{"compound": "clean Mo(110) surface", "system": "one impact of a neutral 25 eV Xe atom, incidence: normal, aim offset: 0.1 Å from the highest Mo, impact parameters: 0.10 Å (Mo, top) and 1.47 Å (Mo, 2.1 Å below top), slab: 0 K", "method": "r²SCAN molecular dynamics", "remark": "one trajectory, not a mean", "greatest depth of the Xe (below the host's highest atom, negative above it) [Å]": -1.34, "closest approach of the projectile to any Mo atom [Å]": 1.86}